Calculated properties

Q: What does r²SCAN with HSE06 band edges give for N_Se in BiRhSe in P2_13 (Δμ at the growth limit of lowest defect ΔHf)?
A: The formation energy with Fermi level in mid gap is 3.87 eV.

Task: estimate the HSE06 result for the La_Zr–Al_Zr complex in ordered Hf0.5Zr0.5O2 in Pc (ordered alloy structure).
Answer: net spin moment (charge -2) 0 μB

Task: estimate the HSE06 result for the (100) surface of Ba3SrCa2Te6 in C2/m (ending in Te over BaCaTe, from the bulk band edges).
Answer: ionization energy 4.91 eV

Q: What does PBE0 give for the Na_i–Ga_Si complex in quartz (silica) in P3_221 (remark: the host may rearrange around Ga_Si–Na_i(-2); Ga_Si–Na_i(-2) may not be converged; some electrons of Ga_Si–Na_i(-2) may be the host's own; the host may rearrange around Na_i(-1))?
A: The binding energy (positive if they attract) (Ga_Si(-1) + Na_i(-1) → Ga_Si–Na_i(-2)) is 0.52 eV.

Q: What does r2SCAN give for the SrGeWO6 (11-20) surface in P312 (a half-occupied layer of O termination above a half-occupied layer of O and O)?
A: The filled surface states above valence top is 0.75 eV and the tensile surface stress averaged over directions is -0.9 N/m.

Task: estimate the r²SCAN+rVV10 result for the Rb2CuBr2Cl2 (110) surface in Cmce (a half-occupied layer of Cl termination above a half-occupied layer of Br, a half-occupied layer of Rb, a half-occupied layer of Cu, a half-occupied layer of Rb, a half-occupied layer of Br, a half-occupied layer of Cl and Cl).
Answer: tensile surface stress averaged over directions 0.2 N/m

Q: What does DD-RSH-CAM give for H_i in ordered Ga0.5Al0.5P in R3m?
A: The transition level above valence band (+1/-1) is 1.29 eV and the transition level below conduction band (+1/-1) is 1.09 eV.

Task: estimate the HSE06 result for Sr_Ag in delafossite silver gallium oxide in R-3m (remark: further charges may be stable).
Answer: transition level above valence band (+1/0) 1.98 eV and transition level below conduction band (+1/0) 0.04 eV